First-principles data

Q: What does r2SCAN+rVV10 give for RhIrSe3 [R32, #155]?
A: The compression modulus is 144 GPa.

Q: What does the bands' velocities (r2SCAN, with PBEsol's spin-orbit correction) give for Li2Ir [P6/mmm, #191] (spin-orbit: if heavy)?
A: The ħω_p (r2SCAN, incl. any SOC correction) is 6.57 eV.

Q: What does r2SCAN+rVV10 give for Ga5Al10Sb8As7 [C2, #5]?
A: The computed band gap is 1.4 eV.

Task: estimate the r2SCAN+rVV10 result for Pb2Y3SbTe8 [C2/m, #12].
Answer: density 6.09 g/cm³, energy relative to competing phases 42 meV atom⁻¹ and cohesive energy per atom 4.01 eV atom⁻¹

Task: estimate the DFT (r2SCAN) result for Co3RhSn3Ge3Te6 [R-3].
Answer: elastic shear modulus 57 GPa and E 138 GPa

Q: What does DFT (r2SCAN) give for Mg2Pt3O8 [R-3m]?
A: The computed band gap is 0.8 eV.

Q: What does DFT (r2SCAN) give for the (010) surface of Cs2Al2OSe3 [P-1]?
A: The E_surf is 0.1 J m-2.

Task: estimate the DFT (r2SCAN) result for Ba7HfTi6O21 [R3].
Answer: electronic contribution to the dielectric constant 5.17, wavenumber of the lowest optical phonon at the Γ point 97 1/cm, max. Gamma-point phonon frequency (incl. LO/TO splitting) 773 1/cm and average polar-mode frequency ⟨ω⟩ 199 1/cm